Computed values

crystal	case	functional	remark	result
non-crystalline SiO2 with 4.1 surface OH groups per square nanometer	reaction Ru(cymene)(chd) → Ru(cymene)* + chd (with further changes of bonds; Ru(cymene)(chd) = (1,3-cyclohexadiene)(p-cymene)ruthenium), supercell area of 1.45 nm²	HSE06-D3(BJ)//r²SCAN+rVV10	not checked against measurements; one patch of a glass that a learned potential made; the slab has a lower form	overall energy change from isolated reactants to isolated products (with annealing of the surface) 0.84 eV
amorphous InGaZnO4 with a low mass density of 5.53 g cm⁻³	O atom (neighbours Ga at 1.83 Å (which has 4 O), Zn at 1.90 Å (4 O), Zn at 1.92 Å (5 O); 2.51 Å from the defect) at interstitial H (charge 0; as H on metal; nearest metals Zn at 1.8 Å, Zn at 1.8 Å, Zn at 2.5 Å, Zn at 2.6 Å and Ga at 2.8 Å)	r2SCAN meta-GGA	a learned potential made the glass; the structure isn't a minimum in HSE06; this form is never the stable one in HSE06	isotropic component of the ¹⁷O hyperfine tensor -15.4 MHz; smallest-magnitude principal component of the oxygen-17 hyperfine interaction -2.9 MHz; principal value of A(¹⁷O) with the second-largest magnitude -3.2 MHz; ¹⁷O hyperfine tensor eigenvalue of greatest magnitude -40.1 MHz
bare Mo(110) surface	reaction Hf(NMe2)4 → C8H23HfN4* + H* (by C-H scission; Hf(NMe2)4 = tetrakis(dimethylamido)hafnium) at a full inhibitor layer of pyridine (bound by pyridine → C5H4N* + ½ H2; 4.6 per nm²), supercell area of 1.54 nm²	r²SCAN+rVV10	-	length of the reacting C–H bond in the transition-state structure 1.79 Å; length of the reacting H–Mo bond in the transition-state structure 2.02 Å; length of the reacting C–Mo bond in the transition-state structure 3.85 Å
H-transfer step from adsorbed CH3C(C)CH3 to the Ru(0001) surface, CH3C(C)CH3* → CH3C(C)CH2* + H*	-	harmonic transition-state theory on RPBE//rev-vdW-DF2	-	log10 k_fwd (s⁻¹) at 200 °C 4.8; log10 k_fwd (s⁻¹) at 300 °C 6.2; log10 k_fwd (s⁻¹) at 400 °C 7.2; log10 of the site-normalized backward rate constant in s⁻¹ at unit coverages, 300 °C 5.1